Computed values

When a vanadium atom occupying an Al lattice site in α-alumina (charge -1, spin 3/2, about C3 symmetry, nucleus: O with 3 Al at 1.80 to 1.92 Å and 1 V at 2.03 Å, 2.03 Å from the atom with the most spin, mean of 3 alike) is calculated with HSE06 hybrid DFT, the p-projected spin magnetization within the atom's PAW sphere is 0.007 electrons.
We ran r2SCAN meta-GGA on an In atom (with a share of the trapped electrons; neighbours O at 2.12, 2.19, 2.32 and 2.59 Å; nearest metal Ga at 2.76 Å; 2.91 Å from the defect) at interstitial H (charge -1; as a hydroxyl; nearest metals In at 2.6 Å, In at 2.7 Å, In at 2.7 Å, In at 2.8 Å and In at 2.9 Å) in amorphous indium gallium zinc oxide with an atomic ratio of In:Ga:Zn = 2:3:1 (remark: not checked against measurements; a learned potential made the glass; it may ionize in a larger cell; metals trap two of the electrons, and in HSE06 such forms are almost never as stable as charge +1; includes a lasting rearrangement of the glass; without the cell's charged background, about 0.2 eV higher per unit of positive charge; with the core hole its sign may differ) and found that its In 1s XPS binding energy shift (initial-state approximation) referenced to the mean of all In sites in the defect-free film is 0.00 eV and its In 1s binding energy shift without final-state effects, relative to the same atom in the absence of the defect is -0.01 eV.
We ran ωB97X-D3(BJ) on the reaction of Ga(CH$_3$)$_2$I with HI to form Ga(CH$_3$)I$_2$ and CH$_4$ in the gas phase and found that its length of the reacting Ga–C bond in the first reactant is 1.95 Å, its Ga–C Mayer bond order in the first reactant (reacting bond) is 1.08, its Ga Hirshfeld charge (first reactant) is 0.47 e, its R_H–I (reacting bond in reactant 2) is 1.61 Å and its BO_Mayer(H–I) of the reacting bond in reactant 2 is 0.99.
We ran DFT (PBEsol) on wurtzite BeO alloyed with Zn at 4.17% of the cation sites (zero stress, single Be$_{46}$Zn$_2$O$_{48}$ SQS, lowest-energy unconstrained switching path found, 48 f.u. reversed) (remark: not checked against measurements) and found that its transition-state energy for polarization switching, relative to the initial polar state is 54.9 meV per formula unit.
When an In atom (bonded to 4 O at 2.07 to 2.25 Å; 2.3 Å from the defect's centre; 5.9 Å into the amorphous InGaZnO4 from the other interface) at an O vacancy (charge +2; 6.4 Å into the amorphous InGaZnO4 from the interface) in a stack of amorphous Al$_2$O$_3$ film on amorphous InGaZnO$_4$ is calculated with r²SCAN ΔSCF on HSE06 geometries (remark: atoms' shifts narrowly missed their lab check; one small model of the interface; includes a wider rearrangement of the stack; atoms move off their sites; the defect has rebonded away from its first site), the In 3d chemical shift from the average binding energy in the bulk-like region of the amorphous InGaZnO$_4$ in the absence of the defect is 0.87 eV.
We ran r2SCAN meta-GGA on the $\mathrm{Mn_{Ga}}$–$\mathrm{Si_{Ga}}$ complex in wurtzite gallium nitride (most stable geometry for each charge state) (remark: the pair may not be bound; not checked against measurements) and found that its P$_{min}$ (q = +2, E$_F$ at VBM), lowest principal value of the elastic dipole tensor P$_{ij}$ (P > 0 for expansion) is -11.9 eV, its elastic dipole tensor, middle principal component, q = +2, E$_F$ at VBM, positive if the defect expands the lattice is -5.0 eV and its most positive principal value of the elastic dipole tensor for charge state +2, Fermi level pinned at the VBM (positive for an expansive defect) is 1.5 eV.
When the reaction Ni(tmeda)Cl* → NiCl* + tmeda* on Al-terminated Ni2Al3(10-11) (tmeda: tetramethylethylenediamine) is calculated with harmonic transition-state theory on optB88-vdW//rev-vdW-DF2 (remark: the same calculation in rev-vdW-DF2 missed its lab check on barriers; the saddle is mainly another motion than the bond's breaking), the log₁₀ of the forward rate constant k$_f$ (s⁻¹) at 200 °C is 7.1, the log₁₀ of the forward rate constant k$_f$ (s⁻¹) at 300 °C is 8.2, the log₁₀ of the forward rate constant k$_f$ (s⁻¹) at 400 °C is 8.9 and the log10 of the backward rate constant in site⁻¹ s⁻¹ at 300 °C and unit coverages is 10.0.
We ran PBEsol ΔSCF on r²SCAN+rVV10 geometries on a surface Cu atom (bonded to 8 Cu, and to C of the adsorbate; 0.1 Å above the adsorbate-free surface's top heavy atom) beside intact adsorbed acetylacetone (enol) on pristine copper (100) substrate (surface coverage 0.99 nm⁻²) (remark: its lab check passed, but had no case like this) and found that its Cu 2p3/2 binding energy (referenced to the Fermi level, calibrated to one measured line) is 932.82 eV and its Cu 2p3/2 binding energy shift relative to the substrate peak is 0.01 eV.
When an O atom (bonded to 2 Ga and 1 Zn at 1.82 to 1.98 Å) in amorphous indium gallium zinc oxide with an atomic ratio of In:Ga:Zn = 1:3:6 (no defects, quench #8) is calculated with HSE06 on r²SCAN geometries (remark: such values missed their lab check; a learned potential made the glass), the ¹⁷O quadrupolar coupling constant C_Q is 5.75 MHz.
We ran r2SCAN meta-GGA on an O atom (bonded to 2 In and 2 Zn; 2.58 Å from the defect) at interstitial H (charge -1; as H on metal; nearest metals In at 1.8 Å, In at 2.0 Å, Zn at 2.5 Å, Zn at 2.7 Å and In at 2.9 Å) in amorphous indium gallium zinc oxide with an atomic ratio of In:Ga:Zn = 5:1:3 (remark: not checked against measurements; a learned potential made the glass; usually not the lowest form at this charge; without the cell's charged background, about 0.2 eV higher per unit of positive charge; with the core hole its sign may differ) and found that its O 1s XPS binding energy shift (initial-state approximation) referenced to the mean of all O sites in the defect-free film is -0.06 eV and its O 1s binding energy shift without final-state effects, relative to the same atom in the absence of the defect is 0.03 eV.
We ran PBEsol on HSE06 geometries on Ge on Zr's site next to Si on Zr's site in monoclinic ZrO2 (P21/c) (charge -1, spin 1/2, about C1 symmetry, nucleus: O with 3 Zr at 2.12 to 2.19 Å, 2.57 Å from the atom with the most spin) (remark: this charge is never the stable one) and found that its ¹⁷O Fermi contact term is -61.7 MHz, its anisotropic ¹⁷O hyperfine coupling constant b (A∥ = a + 2b) is -12.8 MHz, its C$_Q$(¹⁷O) is -0.81 MHz and its integrated spin magnetization in the atom's Voronoi volume is 0.097 electrons.
When the point defect $\mathrm{Co_{Si}}$ in 3C-silicon carbide (total magnetic moment 1 μB for q = 0 and 2 μB for q = -1, metastable configuration at q = -1) is calculated with HSE06 hybrid DFT (remark: such energies were too low in their lab check), the vertical optical emission energy, conduction band to defect, charge 0 before capture is 0.49 eV, the Franck-Condon photoionization energy for electron release from charge -1 is 1.16 eV, the vertical emission energy for recombination of a valence band hole with the defect in charge state -1 is 1.06 eV and the vertical excitation energy from the VBM to the defect level, initial charge state 0 is 1.73 eV.
When SiF$_3$ adsorbed on the Si-terminated HfSi(210) surface (b < c < a) is calculated with optB88-vdW//rev-vdW-DF2 (remark: the same calculation in rev-vdW-DF2 missed its lab check), the E$_{form}$ (ref. HF(g), SiH$_4$(g), H$_2$(g)) is -4.96 eV.
We ran r2SCAN meta-GGA on a Ga atom (bonded to 4 O; 3.71 Å from the defect) at an O vacancy holding one H (charge +1; as H on metal; the missing O was bonded to 3 Ga; nearest metals Ga at 1.8 Å, Ga at 2.1 Å, Ga at 2.9 Å, Ga at 3.1 Å and Ga at 3.7 Å) in a-Ga-Zn-O (cation ratio Ga:Zn = 5:1) (remark: not checked against measurements; a learned potential made the glass; includes a lasting rearrangement of the glass; without the cell's charged background, about 0.2 eV higher per unit of positive charge; with the core hole its sign may differ) and found that its Ga 1s XPS binding energy shift (initial-state approximation) referenced to the mean of all Ga sites in the defect-free film is -0.09 eV and its Ga 1s binding energy shift without final-state effects, relative to the same atom in the absence of the defect is -0.11 eV.
We ran RPBE//rev-vdW-DF2 on the reaction Si2H6* → 2 SiH3* on Si-terminated tetragonal WSi2(112) precovered with 9.6 CO per nm² (1.24 nm² cell) (remark: the layer has a lower arrangement that the search missed; the saddle has no imaginary mode on a rigid slab; the surface itself rearranges; counts from the reactant's rearranged layer; the top may be too high, as its layer is in a higher form than the reactant's; the search may have missed a lower arrangement of the layer; may include a further rebuilding of the surface; the layer is metastable; DFT didn't follow the whole path) and found that its transition-state level on the energy profile, with the gas-phase reactant as zero is 2.75 eV and its ΔE$_a$,app (covered − clean), with gas-phase reference states is 1.81 eV.
We ran r2SCAN meta-GGA on a Zn atom (bonded to 3 O and 1 H; to 4 O without the defect; 1.84 Å from the defect) at an O vacancy holding one H (charge -1; as H on metal; the missing O was bonded to 2 Ga and 2 Zn; nearest metals Ga at 1.7 Å, Zn at 2.1 Å, Ga at 2.3 Å, Zn at 2.4 Å and Zn at 2.8 Å) in a-Ga-Zn-O (cation ratio Ga:Zn = 1:1) (remark: such values missed their lab check; a learned potential made the glass; it may ionize in a larger cell; metals trap two of the electrons) and found that its ⁶⁷Zn C_Q is 27.3 MHz and its asymmetry η$_Q$ of the quadrupole coupling tensor is 0.53.
We ran rev-vdW-DF2//r²SCAN+rVV10 on the removal of one surface atom as AsCl3(g) on previously adsorbate-free (110) face of GaAs loaded with 6.7 HCl per square nanometer (cell area 1.35 nm²) (remark: not checked against measurements; a rebuilt layer, which a real surface needn't reach; an upper bound) and found that its E$_{removal}$ (easiest site found, any ligands from the surface) is 3.30 eV.
We ran r2SCAN meta-GGA on an O atom (bonded to 2 In and 1 Ga; 1.60 Å from the defect) at interstitial H (charge -1; as a hydroxyl; nearest metals Ga at 2.3 Å, Ga at 2.5 Å, In at 2.5 Å, In at 3.2 Å and In at 3.2 Å) in a-In-Ga-O (cation ratio In:Ga = 1:1) (remark: such values missed their lab check; a learned potential made the glass; metals trap two of the electrons, and in HSE06 such forms are almost never as stable as charge +1; includes a lasting rearrangement of the glass; the sign means little, as η is near 1) and found that its ¹⁷O quadrupolar coupling constant C_Q is 2.78 MHz and its asymmetry η$_Q$ of the quadrupole coupling tensor is 0.94.
We ran r²SCAN+rVV10 on the band of the O-H stretch of weakly hydrogen-bonded OH bonded to Si (the 2nd highest in wavenumber of 3 such; one mode per cell) at the reacting site after the step O-H* + HfI4 → O-HfI3* + HI on hydroxylated α-cristobalite SiO$_2$(101) (single silanols, 4.9 OH/nm²) (simulation cell of 1.6 nm²) (remark: such values missed their lab check in r2SCAN+rVV10; the product may have lower forms; rough for a hydrogen-bonded group) and found that its band position with Morse anharmonic correction is 3511 1/cm.
We ran DFT (PBEsol) on the band of the bend of OH bonded to Al and In (the lower in wavenumber of 2 such; 2 modes per cell) at the reacting site after the step O-H* + AlMe3 → O-AlMe2* + CH4 on InGaZnO$_4$ (amorphous, surface OH: 6.9 nm⁻²) (simulation cell of 1.2 nm²) (remark: such values missed their lab check in r2SCAN+rVV10; one small patch, and a learned potential made the glass; the product may have lower forms; less sure, as it couples to atoms that were held) and found that its intensity-weighted average harmonic wavenumber is 385 1/cm.
We ran ωB97M-V//ωB97X-D3(BJ) on the gas-phase ligand-exchange reaction WO2Cl2 + SiH2Cl2 → WH(O)2Cl + SiHCl3 (remark: not checked against measurements) and found that its ΔH$_r$(T = 298 K) is 27.6 kJ/mol, its free enthalpy of reaction Δ$_r$G at 100 °C and 1 bar is 25.9 kJ/mol, its free enthalpy of reaction Δ$_r$G at 200 °C and 1 bar is 25.4 kJ/mol, its free enthalpy of reaction Δ$_r$G at 300 °C and 1 bar is 24.8 kJ/mol and its free enthalpy of reaction Δ$_r$G at 400 °C and 1 bar is 24.2 kJ/mol.
We ran PBEsol ΔSCF on HSE06+D3(BJ) geometries on an S atom (bonded to 3 Mo at 2.35 to 2.37 Å; 3.1 Å from the defect's centre; 1.5 Å into the monolayer MoS2 from the other interface) at an S vacancy (charge -2; spin moment 2 μB; 1.5 Å into the monolayer MoS2 from the interface) in a stack of amorphous HfO$_2$ on single-layer MoS$_2$ (remark: atoms' shifts narrowly missed their lab check; one small model of the interface; the mean of any spin-split line) and found that its XPS binding-energy shift of S 2p from the same atom's defect-free value is -0.83 eV.
When the second transition state in the aqueous cleavage of the Ge-Ge bond of Ge(OH)3-GeH3 (a cluster model of germanium) by water (helped by H3PO4) (3 further explicit waters, etchant at 1 mol/L, associative path; at this point: Ge-O forms and H transfer) is calculated with ωB97M-V/SMD//B3LYP-D4, the Ge-Ge Wiberg bond order (bond to the leaving group) is 0.89, the IAO-derived charge of the germanium center is 1.31 e, the leaving Ge atom charge (IAO) is 0.26 e and the Wiberg index for the partially formed Ge-O bond is 0.42.
We ran RPBE on r²SCAN geometries on dissolved Li in Nb (Im-3m) (remark: the same calculation in r2SCAN missed its lab check; this route is in doubt) and found that its Q$_{int}$ (equilibrium, from the most stable site) is 2.14 eV.